formula & space group & functional & electrons per atom (filled shells, La 5d) & band centre from the valence band top (filled shells, La 5d) [eV] & electrons per atom (filled shells, La 4f) & band centre from the valence band top (filled shells, La 4f) [eV] & electrons per atom (filled shells, S 3p) & band centre from the valence band top (filled shells, S 3p) [eV] \\
\hline
La(SO₄)Cl & P2₁/c, monoclinic & DFT-r2SCAN & 1.1 & -3.18 & 0.2 & -1.87 & 1.2 & -6.24 \\